First-principles data

* MgCd5S6 (#21): DFT (r2SCAN) CBM effective mass 0.18 m_0
* Cd4HfGeO8 (#12): HLE16 CBM effective mass 0.34 m_0
* NaAu3HfTe4 (#215), +3.6% biaxial strain parallel to (001): DFT-PBEsol CBM effective mass 0.11 m_0
* CaAgTeF (P4/nmm): WC CBM effective mass 0.20 m_0
* C10H2F4O2Te (#2): r2SCAN+rVV10 CBM effective mass 1.12 m_0
* indium vanadate (#88), shear strain of +1.5% between the [100] and [001] directions: GLLB-SC CBM effective mass 1.25 m_0
* orthorhombic perovskite barium titanate: MS2 (remark: doubtful) CBM effective mass 0.63 m_0; vs observed: BaTiO3 (P4mm): electron mass = 6.5 m_e (n-type)
* GdMgAsO (#129): DFT-PBEsol CBM effective mass 0.33 m_0
* Fr2HfH6 (#164): DFT-PBEsol (remark: doubtful) CBM effective mass 0.88 m_0
* arsenic trisulfide (#62), constrained to the Sb2S3 lattice: r2SCAN+D3(BJ) CBM effective mass 0.39 m_0
* BaHfAsPO8 (#8), +2.4% biaxial strain parallel to (100): mBJ (remark: doubtful) CBM effective mass 1.35 m_0
* BaAl2ZrO6 (#14): DFT (r2SCAN) CBM effective mass 0.96 m_0
* CuCd2AlTe4 (I-42m): hybrid DFT (HSE06) CBM effective mass 0.12 m_0
* Al4B3P3As4 (#160), uniaxial strain ∥ [0001]: -0.75%: DFT (r2SCAN) CBM effective mass 0.21 m_0
* C12H12N2Te2 (P-1), at 1.5 GPa: rVV10 CBM effective mass 0.82 m_0
* C5H4O3 (#14): r2SCAN+D4 (remark: doubtful) CBM effective mass 3.09 m_0
* C10H14O4Ni (#2): rVV10 (remark: doubtful) CBM effective mass 6.74 m_0
* magnesium acetylide (#136), -0.75% biaxial strain parallel to (110): hybrid DFT (HSE06) CBM effective mass 0.41 m_0
* ordered Cd0.75Mg0.25Se0.625Te0.375 (#156): DFT (r2SCAN) CBM effective mass 0.12 m_0
* SiN2 (#205), -1.2% biaxial strain parallel to (001): optB86b-vdW CBM effective mass 0.69 m_0
* ordered Ba0.5Sr0.5ScF5 (#5): DFT (LDA) (remark: doubtful) CBM effective mass 5.55 m_0
* Na2YBiO4 (#10): DFT-PBEsol CBM effective mass 0.45 m_0
* YbOCl (R-3m): LAK CBM effective mass 1.28 m_0
* CH6BF4N3 (#160), at 1 GPa: mTASK CBM effective mass 3.08 m_0
* ordered Mg0.4Cd0.4Zn0.2Te (#44): DFT (r2SCAN) CBM effective mass 0.14 m_0
* C12H12F4CuN2 (#2): r2SCAN+D3(BJ) (remark: doubtful) CBM effective mass 1.72 m_0
* AgHg2GaS4 (#121): DFT (LDA) (remark: doubtful: the gap is so narrow that the bands may be inverted) CBM effective mass 0.05 m_0
* Cs4AuI2Cl (P-1): PBEsol+D3 (remark: doubtful) CBM effective mass 0.61 m_0
* RbAsS3 (#71): mBJ CBM effective mass 1.50 m_0
* SnF4 (C2/c): rVV10 CBM effective mass 0.42 m_0
* SnSi5C6 (#146), -3% strain along [0001], no Poisson relaxation: DFT (r2SCAN) (remark: doubtful) CBM effective mass 0.33 m_0
* KBa2BiO5 (#71), -1.5% biaxial strain parallel to (010): SG4 CBM effective mass 0.75 m_0